Simulation summary

We ran r²SCAN on LaMgAu4Ga2 (R-3m) and found that its mean atoms-in-molecules (AIM) basin volume for La is 21.6 Å3, its mean atoms-in-molecules (AIM) basin volume for Mg is 5.3 Å3, its mean atoms-in-molecules (AIM) basin volume for Au is 25.0 Å3 and its mean atoms-in-molecules (AIM) basin volume for Ga is 15.7 Å3.